[LDA on PBEsol geometries] OsSi (space group Pm-3m), randomly placed Os atoms on Si sites, 6.1 per 100 lattice sites, or 12% of the Si sites, begun with parallel moments (remark: relaxed without spin): average magnitude of the atomic magnetic moments = 0.00 μ_B, max. abs. site magnetic moment = 0.49 μ_B